Simulation summary

compound  symmetry  system  theory  remark  result
isolated Re adatom on siloxane-terminated α-quartz SiO2(0001)  -  -  rev-vdW-DF2  the same calculation in r2SCAN+rVV10 missed its lab check on metal adatoms; the adatom is metastable, as it's lower once it enters or rearranges the surface  adatom binding energy relative to the free atom (negative = bound) -0.144 eV
amorphous InGaZnO4 with 6.9 OH per nm²  -  O atom (in C7H12NOZr; bonded to H and Zr) of the adsorbed product of the step O-Zr(C5H5)(NMe2)2* + H2O → O-Zr(C5H5)(NMe2)(OH)* + HNMe2 (earlier: ZrCp(NMe2)3 binds at O-H and loses NMe2 as HNMe2), coverage 0.86 per nm²  HSE06 ΔSCF on r2SCAN+rVV10 geometries  its lab check passed, but had no case like this; one small patch, and a learned potential made the glass; the surface is metastable, as it has a lower form; the product may have lower forms  O 1s BE (vs. E_vac of the adsorbate-free surface, one-point calibration to experiment) 535.69 eV; ΔEB(O 1s) relative to the substrate line 1.15 eV
Ge(111), with one H on each top Ge atom  -  recoil ejection of Ge from the surface, kick along the outward normal to the Ge atom, which has 4 Ge-Ge bonds to the surface and lies 2.34 Å below the highest atom, 1.25 nm² cell at 0 K, one trajectory after a recoil of 11.12 eV  r2SCAN molecular dynamics  -  local magnetic moment in the atomic spheres of the Ge at 80.44 fs 0.08 μB; local magnetic moment in the atomic spheres of the Ge at 98.04 fs 0.46 μB; local magnetic moment in the atomic spheres of the Ge at 117.84 fs 0.61 μB; local magnetic moment in the atomic spheres of the Ge at 144.24 fs 0.68 μB; local magnetic moment in the atomic spheres of the Ge at 177.24 fs 0.71 μB
CdMg3Te4  P-43m, cubic  substitutional vanadium on the Mg site, chemically ordered alloy  r2SCAN+rVV10  -  Bader charge of the V atom in charge state +1 1.26 e; Bader charge of the V atom in charge state 0 1.12 e
CH3CHCH2* scission to CH2CHCH2* + H* on Si-terminated IrSi (011) (axis convention b < a < c) precovered by 15.3 Si nm⁻²  -  in-plane cell area 1.57 nm²  harmonic transition-state theory on rev-vdW-DF2  this method missed its lab check on clean surfaces' barriers; the barrier may be too high, as the path starts above the reactants' lowest state; the layer is metastable  log10 of the reactive uptake coefficient per gas-surface collision at T = 300 °C -2.4
Ag at the (10-13)[1-210] symmetric tilt grain boundary in hcp Ru  -  substituting for Ru, 4.5 solute atoms per nm²  r²SCAN  -  closest Ag-Ag approach 2.70 angstrom; d_min(Ag-Ru) 2.78 angstrom; Bader charge of the Ag solute -0.07 e; grain boundary expansion relative to the clean boundary, measured along the boundary normal 0.12 angstrom
the reactant complex of the gas-phase protolysis WHCp2(OH) + H2O → WCp2(OH)2 + H2  -  singlet  PBE0-D3(BJ)//ωB97X-D3(BJ)  not checked against measurements  ΔH_298 with respect to the isolated reactants -42.9 kJ/mol
F/AlN(0001) at θ = 0.75 F per surface Al  -  surface Al atom (bonded to F and 3 N; 1.7 Å below the adsorbate-free surface's top heavy atom; one of 2 alike) beside intact adsorbed ZrCl4, areal coverage of 1.00 per square nanometer  PBEsol ΔSCF on r2SCAN+rVV10 geometries  its lab check passed, but had no case like this; the slab has an unscreened polarization field; the slab's own field lowers the top's lines by roughly 0.55 eV against the substrate's; its calibration, in a metal, may not carry over; a bond of the surface opens  Al 2p3/2 BE (vs. E_vac of the adsorbate-free surface, one-point calibration to experiment) 79.55 eV
bare rutile SnO2(110)  -  ordered monolayer of the amine C8H19N (R-NH2 → RNH2*, R = octyl), 2.33 molecules per nm², 1 per cell  optB88-vdW on rev-vdW-DF2 geometries  not checked against measurements; sensitive to the slab's thickness  reaction energy per molecule relative to the uncoated surface and gas-phase molecules (negative = favorable) -2.86 eV
AlCTi2  P6_3/mmc, hexagonal  diffusion of interstitial Cl, slowest axis ∥ [001]  PBEsol + harmonic transition-state theory on rescaled r2SCAN geometries and vibrations  not checked against measurements; one saddle of the network is mostly a move of host atoms, with an assumed prefactor; a lower path may have been missed; most of the impurity would be trapped at vacancies, so a measured diffusivity would be lower  log₁₀[D(100 °C)/(m² s⁻¹)] -69.4; log₁₀[D(400 °C)/(m² s⁻¹)] -41.0; log₁₀[D(800 °C)/(m² s⁻¹)] -27.9; Arrhenius activation energy Ea of diffusion at 400 °C 4.70 eV; log10 D0 (D0 in m²/s, T = 400 °C) -5.8
a-In-Ga-O (cation ratio In:Ga = 2:1)  -  O atom (bonded to 3 In and 1 Ga; 2.58 Å from the defect) at an O vacancy holding two H (charge +2; as one H on metal and a hydroxyl; the missing O was bonded to 2 In and 1 Ga; nearest metals Ga at 1.9 Å, In at 2.2 Å, In at 2.2 Å, In at 3.4 Å and In at 3.7 Å)  r²SCAN  not checked against measurements; a learned potential made the glass; without the cell's charged background, about 0.2 eV higher per unit of positive charge; with the core hole its sign may differ  initial-state ΔBE(O 1s) vs. the O mean in the defect-free film 0.74 eV; O 1s binding energy shift without final-state effects, relative to the same atom in the absence of the defect 0.39 eV
pristine W(110) after an uptake of 3.5 H atoms nm⁻²  -  recoil ejection of WH from the surface, WH incl. shared ligands, outward surface-normal recoil of 10.88 eV (one trajectory), 10 W-W and 2 H-W surface bonds, W 1.06 Å below the top atom, 0.85 nm² cell, 0 K, fragment: kicked atoms plus attached ligands, detached ones removed  r2SCAN molecular dynamics  -  rise of the leaving fragment at t = 16.19 fs 0.53 angstrom; rise of the leaving fragment at t = 31.59 fs 1.00 angstrom; rise of the leaving fragment at t = 51.39 fs 1.54 angstrom; rise of the leaving fragment at t = 71.19 fs 2.01 angstrom; rise of the leaving fragment at t = 97.04 fs 2.50 angstrom; rise of the leaving fragment at t = 131.55 fs 3.02 angstrom